Calculations on SrY₂Se₃ (P-3m1) with r²SCAN yield a superconducting pairing gap of 0.11 meV, a superconducting gap spread of 78 %, a London penetration length of 79 nm, a coherence length in the superconducting state of 630 nm, a phonon-enhanced Sommerfeld coefficient of 7.5 mJ/(K² mol of formula units) and a total DOS at the Fermi level (both spins) of 0.36 per eV per atom.
Calculations on La₃Ta₂N₆ (I4/mmm) with r²SCAN yield a superconducting pairing gap of 0.043 meV, a London penetration length of 82 nm, a coherence length in the superconducting state of 2300 nm, a phonon-enhanced Sommerfeld coefficient of 4.1 mJ/(K² mol of formula units), a total DOS at the Fermi level (both spins) of 0.11 per eV per atom and a ħω_p of 2.8 eV.
With r²SCAN, we obtain for Ti5S4 (I4/m) a superconducting pairing gap of 1.4 meV, a superconducting gap spread of 41 %, a London penetration length of 110 nm, a coherence length in the superconducting state of 15 nm, a phonon-enhanced Sommerfeld coefficient of 37 mJ/(K² mol of formula units) and a total DOS at the Fermi level (both spins) of 0.98 per eV per atom.
Calculations on Zr₄C₂SbSe (P-6m2) with r²SCAN yield a superconducting pairing gap of 0.31 meV, a superconducting gap spread of 83 %, a London penetration length of 66 nm, a coherence length in the superconducting state of 210 nm, a phonon-enhanced Sommerfeld coefficient of 12 mJ/(K² mol of formula units) and a total DOS at the Fermi level (both spins) of 0.40 per eV per atom.
With r²SCAN, we obtain for NiGa₂ (I4/mmm) a superconducting pairing gap of 0.036 meV, a London penetration length of 35 nm, a coherence length in the superconducting state of 3600 nm, a phonon-enhanced Sommerfeld coefficient of 3.4 mJ/(K² mol of formula units), a total DOS at the Fermi level (both spins) of 0.35 per eV per atom and a ħω_p of 6.7 eV.
Calculations on SrAu₃In₃ (Pmmn) with r²SCAN yield a superconducting pairing gap of 0.036 meV, a London penetration length of 49 nm, a coherence length in the superconducting state of 3200 nm, a phonon-enhanced Sommerfeld coefficient of 7.8 mJ/(K² mol of formula units), a total DOS at the Fermi level (both spins) of 0.33 per eV per atom and a ħω_p of 4.8 eV.
With r²SCAN, we obtain for Nb₇B₄C₄ (Immm) a superconducting pairing gap of 0.079 meV, a superconducting gap spread of 240 %, a London penetration length of 61 nm, a coherence length in the superconducting state of 1100 nm, a phonon-enhanced Sommerfeld coefficient of 9.5 mJ/(K² mol of formula units) and a total DOS at the Fermi level (both spins) of 0.19 per eV per atom.
Calculations on Ti₄WIr₃ (I4/mmm) with r²SCAN yield a superconducting pairing gap of 0.093 meV, a London penetration length of 60 nm, a coherence length in the superconducting state of 640 nm, a phonon-enhanced Sommerfeld coefficient of 14 mJ/(K² mol of formula units), a total DOS at the Fermi level (both spins) of 0.52 per eV per atom and a ħω_p of 3.9 eV.
Calculations on ZrTi4N6 (Cmcm) with PBEsol yield a superconducting pairing gap of 2.0 meV, a superconducting gap spread of 51 %, a London penetration length of 81 nm, a coherence length in the superconducting state of 19 nm, a phonon-enhanced Sommerfeld coefficient of 17 mJ/(K² mol of formula units) and a total DOS at the Fermi level (both spins) of 0.36 per eV per atom.
Calculations on WRh₃ (P6₃/mmc) with PBEsol + spin-orbit coupling yield a superconducting pairing gap of 0.033 meV, a London penetration length of 52 nm, a coherence length in the superconducting state of 1700 nm, a phonon-enhanced Sommerfeld coefficient of 10 mJ/(K² mol of formula units), a total DOS at the Fermi level (both spins) of 0.78 per eV per atom and a ħω_p of 4.4 eV.
Calculations on La3PbC (Pm-3m) with PBEsol + spin-orbit coupling yield a superconducting pairing gap of 0.60 meV, a superconducting gap spread of 90 %, a London penetration length of 93 nm, a coherence length in the superconducting state of 81 nm, a phonon-enhanced Sommerfeld coefficient of 11 mJ/(K² mol of formula units) and a total DOS at the Fermi level (both spins) of 0.51 per eV per atom.
Calculations on Ta5Se2 (I4/mmm) with PBEsol + spin-orbit coupling yield a superconducting pairing gap of 0.18 meV, a superconducting gap spread of 110 %, a London penetration length of 69 nm, a coherence length in the superconducting state of 300 nm, a phonon-enhanced Sommerfeld coefficient of 15 mJ/(K² mol of formula units) and a total DOS at the Fermi level (both spins) of 0.60 per eV per atom.